Simulation summary

Within RPBE//rev-vdW-DF2, an adlayer of AlCl on Al/Cu-terminated θ-CuAl2(101) (1.41 nm² cell) (remark: not checked against measurements) is found to have a mean adsorption energy (per adsorbate, negative for favorable adsorption) at a surface density of 0.7 nm⁻² of -1.69 eV, a mean adsorption energy (per adsorbate, negative for favorable adsorption) at a surface density of 4.3 nm⁻² of -1.66 eV, a mean adsorption energy (per adsorbate, negative for favorable adsorption) at a surface density of 5.7 nm⁻² of -1.59 eV, a mean adsorption energy (per adsorbate, negative for favorable adsorption) at a surface density of 7.1 nm⁻² of -1.55 eV, a mean adsorption energy (per adsorbate, negative for favorable adsorption) at a surface density of 8.5 nm⁻² of -1.47 eV and a mean adsorption energy (per adsorbate, negative for favorable adsorption) at a surface density of 9.9 nm⁻² of -1.36 eV.